First-principles data

As measured, MgO (rocksalt, Fm-3m) has an electron affinity of 0.85 eV (300 K). We ran HSE06+D3(BJ) on a (110)-oriented zinc-blende MgO surface (21.2 Å thin film) and found that its electron affinity is 2.14 eV.